Simulation summary

Calculations on the gas-phase reaction HfCl4(py) → HfCl4 + pyridine (py: pyridine) with PBE0-D3(BJ) yield a Hf-N distance to the leaving ligand in the reactant of 2.424 Å, a total Wiberg-Mayer bond order to the leaving ligand of 0.32, a relaxed force constant of the bond that breaks of 81 N/m, a Bader charge on the leaving ligand in the reactant of 0.07 e and an electronic dissociation energy to unrelaxed fragments of 141 kJ/mol.
Calculations on the gas-phase reaction Hf(NHiPr)(NMe2)3 → Hf(NMe2)3 + NHiPr with PBE0-D3(BJ) yield a Hf-N distance to the leaving ligand in the reactant of 2.041 Å, a total Wiberg-Mayer bond order to the leaving ligand of 1.00, a relaxed force constant of the bond that breaks of 290 N/m, a Bader charge on the leaving ligand in the reactant of -0.61 e and an electronic dissociation energy to unrelaxed fragments of 437 kJ/mol.
With PBE0-D3(BJ), we obtain for the gas-phase reaction HfF4(NH3) → HfF4 + NH3 a Hf-N distance to the leaving ligand in the reactant of 2.424 Å, a total Wiberg-Mayer bond order to the leaving ligand of 0.32, a relaxed force constant of the bond that breaks of 86 N/m, a Bader charge on the leaving ligand in the reactant of 0.09 e and an electronic dissociation energy to unrelaxed fragments of 127 kJ/mol.
With PBE0-D3(BJ), we obtain for the gas-phase reaction Hf(NEt2)4 → Hf(NEt2)3 + NEt2 a Hf-N distance to the leaving ligand in the reactant of 2.050 Å, a total Wiberg-Mayer bond order to the leaving ligand of 0.93, a relaxed force constant of the bond that breaks of 288 N/m, a Bader charge on the leaving ligand in the reactant of -0.62 e and an electronic dissociation energy to unrelaxed fragments of 416 kJ/mol.
Calculations on the gas-phase reaction Hf(OMe)4(NH3) → Hf(OMe)4 + NH3 with PBE0-D3(BJ) yield a Hf-N distance to the leaving ligand in the reactant of 2.415 Å, a total Wiberg-Mayer bond order to the leaving ligand of 0.30, a relaxed force constant of the bond that breaks of 84 N/m, a Bader charge on the leaving ligand in the reactant of 0.07 e and an electronic dissociation energy to unrelaxed fragments of 106 kJ/mol.
Calculations on the gas-phase reaction Hf(NMe2)3(Me-amd) → Hf(NMe2)2(Me-amd) + NMe2 (Me-amd: N,N'-dimethylacetamidinato) with PBE0-D3(BJ) yield a Hf-N distance to the leaving ligand in the reactant of 2.059 Å, a total Wiberg-Mayer bond order to the leaving ligand of 0.88, a relaxed force constant of the bond that breaks of 270 N/m, a Bader charge on the leaving ligand in the reactant of -0.63 e and an electronic dissociation energy to unrelaxed fragments of 405 kJ/mol.
With PBE0-D3(BJ), we obtain for the gas-phase reaction Hf(NMe2)(OiPr)3 → Hf(OiPr)3 + NMe2 a Hf-N distance to the leaving ligand in the reactant of 2.031 Å, a total Wiberg-Mayer bond order to the leaving ligand of 0.94, a relaxed force constant of the bond that breaks of 313 N/m, a Bader charge on the leaving ligand in the reactant of -0.61 e and an electronic dissociation energy to unrelaxed fragments of 398 kJ/mol.
With PBE0-D3(BJ), we obtain for the gas-phase reaction HfCl3(NHtBu) → HfCl3 + NHtBu a Hf-N distance to the leaving ligand in the reactant of 1.976 Å, a total Wiberg-Mayer bond order to the leaving ligand of 1.15, a relaxed force constant of the bond that breaks of 366 N/m, a Bader charge on the leaving ligand in the reactant of -0.50 e and an electronic dissociation energy to unrelaxed fragments of 457 kJ/mol.
With PBE0-D3(BJ), we obtain for the gas-phase reaction HfH(NMe2)3 → HfH(NMe2)2 + NMe2 a Hf-N distance to the leaving ligand in the reactant of 2.016 Å, a total Wiberg-Mayer bond order to the leaving ligand of 1.02, a relaxed force constant of the bond that breaks of 316 N/m, a Bader charge on the leaving ligand in the reactant of -0.58 e and an electronic dissociation energy to unrelaxed fragments of 427 kJ/mol.